Simulation summary

- nucleophilic cleavage by F⁻ of the Si–N bond in the Si(NH2)2F-NHSiH3 cluster model of Si3N4 in aqueous media, associative pathway, 2 additional explicit waters, etchant concentration 1 mol/L: ωB97M-V/SMD//B3LYP-D4 (remark: this method missed its lab check; the change with temperature is unreliable; ωB97M-V's Si-N barriers are far below those from measured etch rates) largest free energy barrier at 80 °C measured from the reactants or any preceding on- or off-pathway minimum 82.3 kJ/mol, decadic logarithm of the Eyring–Polanyi rate per bond in s⁻¹ at 80 °C with etchant at 1 mol dm⁻³ 0.7
- Si-Si bond oxidation by peracetic acid in water (Si cluster model SiF3-SiH3), 3 additional explicit water molecules, 1 M etchant, stepwise oxidation: ωB97M-V/SMD//B3LYP-D4 (remark: this method missed its lab check; the change with temperature is unreliable) largest free energy barrier at 80 °C measured from the reactants or any preceding minimum 62.9 kJ/mol, decadic logarithm of the Eyring–Polanyi rate per bond in s⁻¹ at 80 °C with etchant at 1 mol dm⁻³ 3.6
- the aqueous oxidation of the Ge-Ge bond of GeH2(GeH3)-GeH3 (a cluster model of germanium) by H2O2 with HF, 3 further explicit waters, etchant at 1 mol/L, its parts already together, one-step oxidation: ωB97M-V/SMD//B3LYP-D4 (remark: this method missed its lab check; the change with temperature is unreliable; B3LYP-D4 and ωB97M-V disagree, so the saddle may be misplaced; probably too high, as this functional overestimates saddles with a long O-O bond; ωB97M-V's barriers for Ge and SiGe are far above those from measured etch rates) largest free energy barrier at 80 °C measured from the reactants or any preceding minimum 180.5 kJ/mol, log10 of the Eyring rate constant per bond (s⁻¹) at 80 °C and 1 M preassociated etchant -13.8
- the aqueous cleavage of the Si-Si bond of Si(OH)-Si across the dimer of a nine-atom cage cut from Si(100) and capped with H (a cluster model of silicon) by F⁻, 3 further explicit waters, etchant at 1 mol/L, associative path: ωB97M-V/SMD//B3LYP-D4 (remark: this method missed its lab check; the change with temperature is unreliable) largest free energy barrier at 80 °C measured from the reactants or any preceding minimum 83.9 kJ/mol, decadic logarithm of the Eyring–Polanyi rate per bond in s⁻¹ at 80 °C with etchant at 1 mol dm⁻³ 0.5
- aqueous oxidation of the Si-Si bond of SiH2(OH)-SiH2CH3 (a cluster model of carbon-doped silicon) by H2O2, 3 additional explicit water molecules, 1 M etchant, stepwise oxidation: ωB97M-V/SMD//B3LYP-D4 (remark: this method missed its lab check; the change with temperature is unreliable) largest free energy barrier at 80 °C measured from the reactants or any preceding minimum 125.6 kJ/mol, decadic logarithm of the Eyring–Polanyi rate per bond in s⁻¹ at 80 °C with etchant at 1 mol dm⁻³ -5.7
- neutral aqueous hydrolysis of SiF3–OSi(OSiH3)3 (a cluster mimicking SiO2) at the Si–O bond, associative reaction in pure water with 3 more waters included explicitly: ωB97M-V/SMD//B3LYP-D4 (remark: this method missed its lab check; the change with temperature is unreliable) largest free energy barrier at 80 °C measured from the reactants or any preceding minimum 39.2 kJ/mol, log10 of the per-bond transition state theory rate in s⁻¹ at 80 °C in pure H2O 7.1, largest free energy barrier at 160 °C measured from the reactants or any preceding minimum 54.5 kJ/mol, log10 of the per-bond transition state theory rate in s⁻¹ at 160 °C in pure H2O 6.4
- the aqueous cleavage of the Si-N bond of Si(NH2)2(OH)-NHSiH3 (a cluster model of silicon nitride) by HF with HCl, 3 further explicit waters, etchant at 1 mol/L, its parts already together, associative path: ωB97M-V/SMD//B3LYP-D4 (remark: this method missed its lab check; the change with temperature is unreliable; probably overstates the barrier, as another protonated group would leave first; ωB97M-V's Si-N barriers are far below those from measured etch rates) largest free energy barrier at 80 °C measured from the reactants or any preceding minimum 48.0 kJ/mol, log10 of the Eyring rate constant per bond (s⁻¹) at 80 °C and 1 M preassociated etchant 5.8
- scission of the Si-N bond of Si(NHSiH3)2(OH)-NHSiH3 (a Si3N4 model cluster) by HF2⁻ in aqueous solution, associative pathway, 3 additional explicit waters, etchant concentration 1 mol/L: ωB97M-V/SMD//B3LYP-D4 (remark: this method missed its lab check; the change with temperature is unreliable; ωB97M-V's Si-N barriers are far below those from measured etch rates) largest free energy barrier at 80 °C measured from the reactants or any preceding minimum 65.3 kJ/mol, decadic logarithm of the Eyring–Polanyi rate per bond in s⁻¹ at 80 °C with etchant at 1 mol dm⁻³ 3.2
- Ge-Ge bond cleavage by HCl in the germanium cluster model Ge(GeH3)(OH)2-GeH3 in water, with 3 extra waters treated explicitly, 1 mol L⁻¹ preassembled etchant, direct pathway involving no adduct: ωB97M-V/SMD//B3LYP-D4 (remark: this method missed its lab check; the change with temperature is unreliable; ωB97M-V's barriers for Ge and SiGe are far above those from measured etch rates) largest free energy barrier at 80 °C measured from the reactants or any preceding on- or off-pathway minimum 134.5 kJ/mol, log10 of the Eyring rate constant per bond (s⁻¹) at 80 °C and 1 M preassociated etchant -7.0
- aqueous cleavage of the Si-O bond of Si(OH)2-O in the ring Si(OH)2O(SiH2O)3 (a cluster model of SiO2) by F⁻, associative pathway, 3 additional explicit waters, etchant concentration 1 mol/L: ωB97M-V/SMD//B3LYP-D4 (remark: this method missed its lab check; the change with temperature is unreliable) largest free energy barrier at 80 °C measured from the reactants or any preceding minimum 70.8 kJ/mol, decadic logarithm of the Eyring–Polanyi rate per bond in s⁻¹ at 80 °C with etchant at 1 mol dm⁻³ 2.4
- titanium–oxygen bond rupture by H2O2 in water, with the oxygen–oxygen bond preserved, for the Ti(OH)3–OSi(OH)3 cluster representing titanium silicate, with 3 extra explicit water molecules and 1 M etchant, route where the new group first attaches to the metal: ωB97M-V/SMD//B3LYP-D4 (remark: this method missed its lab check; the change with temperature is unreliable; a lower path may exist; the metal has fewer neighbors than in many solids, so may react far more easily than its film; the metal may hold too few waters; ωB97M-V's barriers on metals are below measured ones; forms with a further bridge, which can be much lower, were left out) largest free energy barrier at 80 °C measured from the reactants or any preceding minimum 57.0 kJ/mol, decadic logarithm of the Eyring–Polanyi rate per bond in s⁻¹ at 80 °C with etchant at 1 mol dm⁻³ 4.4
- two-HF pathway for Si–N cleavage of the silicon nitride model cluster Si(NH2)3-N(SiH3)2 in water, reactants plus 3 explicit H2O, preformed etchant complex conc. 1 M, associative mechanism: ωB97M-V/SMD//B3LYP-D4 (remark: this method missed its lab check; the change with temperature is unreliable; probably overstates the barrier, as another protonated group would leave first; another path, with a much lower barrier, may be taken instead; ωB97M-V's Si-N barriers are far below those from measured etch rates) largest free energy barrier at 80 °C measured from the reactants or any preceding minimum 80.3 kJ/mol, log10 of the Eyring rate constant per bond (s⁻¹) at 80 °C and 1 M preassociated etchant 1.0